[PBEsol] Ca2Pd3Sb2 (C2/m), (100) surface, 9.9 Å film: E_vac − EF = 3.7 eV
[WC] (110) Ru2RhPt surface (P4mm), 5.7 Å film: theoretical band gap Eg = 0.0 eV
[HSEsol+SOC] (100) BaAu3Si surface (I4mm), 7.0 Å film (remark: doubtful: it includes the strain energy of another functional's geometry): specific surface energy = 0.8 J/m²
[LDA] Ti4AuGa3 (P4/mmm): mean density of states in a window of roughly ±0.4 eV centred on EF = 0.833 states/eV per atom
[SOGGA11] InSeS (P21/c), neutral H interstitial, 24-atom cell, from the pure elements (remark: doubtful: it includes the strain energy of another functional's geometry): E_f = 1.0 eV
[Stillinger-Weber (force field)] Cd6ZnHg3Se2Te8 (Pm): G_Hill = 19.64 GPa, Young's modulus (Voigt–Reuss–Hill average) = 51.51 GPa, highest Γ-point phonon frequency of the simulation cell = 255.7 1/cm, E_mix (ref. Cd3Hg2SeTe4 and Cd3Zn2SeTe4, both R3m) = 0.506 meV per atom, Poisson's ratio (Voigt–Reuss–Hill average) = 0.311, polycrystalline longitudinal sound velocity = 3.312 km s⁻¹
[PBEsol+DMFT] Rh2Ni2AsP (P4mm): largest persistent d-electron local moment in the paramagnet = 0.026 μ_B, maximum equal-time d-shell moment = 1.191 μ_B, QP mass enhancement = 1.163
[SG4] InSb-IV (Cmcm), Na_In (site 1 of 2), 1 in 12 (remark: doubtful: it includes the strain energy of another functional's geometry): substitution energy E_sub = 0.1 eV
[MACE-MPA-0 (machine-learned potential)] Ti3Ir2CoIn2Al (Amm2): ΔEf = -0.6 eV/atom
[PET-MAD-S 1.6 (machine-learned potential)] RuPdZnGa (F-43m): wavenumber of the lowest-lying optical phonon at the Brillouin zone centre (negative if imaginary) = 177.5 1/cm
[BEEF-vdW] NbPtS3Se (Pm): theoretical band gap Eg = 0.0 eV
[r2SCAN+SOC] K4Mg4As2BiSb (I4mm): average volume per atom = 30 Å3/atom
[SevenNet-l3i5 (machine-learned potential)] Zr2Nb3TaGe4 (Pm): incompressibility = 151 GPa
[r2SCAN] Ru2FeAl (P4/mmm): mean density of states in a window of roughly ±0.4 eV centred on EF = 0.596 states/eV per atom, spin polarization near the Fermi level = 19.39 %, max. atomic spin moment ms = 3.009 μ_B
[r2SCAN+SOC] Pt9CuZn2 (P4/mmm), neutral Cu_Pt (site 1 of 4), 48-atom cell, from the pure elements (remark: doubtful: it includes the strain energy of another functional's geometry): E_f = 0.1 eV
[PBEsol] TaNb5V2C4 (Pm), neutral Vac_V (site 1 of 2), 24-atom cell: mean density of states in a window of roughly ±0.4 eV centred on EF = 0.551 states/eV per atom
[r2SCAN] orthorhombic perovskite LaGaO3, Sr_La, 1 in 8: a = 5.470 angstrom, lattice constant b = 7.773 angstrom, c lattice constant = 5.548 angstrom, average nearest-neighbor distance at the 8-coordinate dopant site = 2.683 angstrom, volume change per atom = -0.254 %
[PBEsol] MgZr4Cu (P4/mmm), Al_Mg, 1 in 4: substitution energy E_sub = -0.6 eV
[revPBE0] Mg4CdZnO6 (C2/m), neutral Cd_Zn, 48-atom cell: theoretical width of the largest electronic gap close to EF = 4.922 eV, theoretical ε(lowest unoccupied) − ε(highest occupied) = 4.922 eV
[EAM (force field)] Ti4Co3Pt (C2/m): average volume per atom = 15 Å3/atom
[BEEF-vdW] (100) AuAg2SiSe4 surface (I-42m), 14.4 Å film: E_vac − EF = 5.9 eV
[rMS-RPBEl] NaBa3Ta2O9 (P-3m1), neutral Na-on-Ba antisite (site 1 of 2), 30-atom cell, from the pure elements (remark: doubtful: it includes the strain energy of another functional's geometry): E_f = 4.8 eV
[PBEsol+SOC] Np2Pd2In (P4/mbm), (100) surface, 3.8 Å film (remark: not the ground state): specific surface energy = 1.5 J/m²
[PBEsol] LaYPt4Ni6 (Immm): incompressibility = 177 GPa
[mTASK] Tl2HSBr, film, in (100) orientation,, about 12 Å thick (on the ordered crystal's own axes), with Cs for the outermost Tl: E_vac − E_CBM = 0.5 eV
[r2SCAN+rVV10] tetradymite-type Bi2Te2Se, Hf_Bi, 1 in 14 (remark: doubtful: it includes the strain energy of another functional's geometry): substitution energy E_sub = -1.7 eV
[HSE06+D3(BJ)] Zr2Ti2Se5Te3 (P1), Bi_Te (site 2 of 3), 1 in 9 (remark: doubtful: it includes the strain energy of another functional's geometry): substitution energy E_sub = 1.6 eV
[r2SCAN+SOC] ZrCuGe (I4/mmm), Si substituting for Ge, 1 in 10 (remark: doubtful: it includes the strain energy of another functional's geometry): substitution energy E_sub = -0.2 eV
[PBEsol] RuPtNi3Al3 (Amm2): mean density of states in a window of roughly ±0.4 eV centred on EF = 0.612 states/eV per atom
[r2SCAN] K2Al2O3F2 (C2/m), Ga substituting for Al, 12.5% Ga: theoretical width of the largest electronic gap close to EF = 4.683 eV, theoretical ε(lowest unoccupied) − ε(highest occupied) = 4.683 eV
[r2SCAN] (11-20) PbSnSSe surface (R3m), 4.2 Å film (remark: doubtful: the cells may differ in a second way, such as a distortion that only some of them made, so their differences needn't come from the stated change): E_vac − E_CBM = 3.2 eV
[mBEEF] FeCo2 (R3m), Al_Co (16-fold site), 1 in 16: mean density of states in a window of roughly ±0.4 eV centred on EF = 0.676 states/eV per atom, spin polarization near the Fermi level = -57.81 %, total magnetization of the cell = 47.62 μ_B, max. atomic spin moment ms = 3.021 μ_B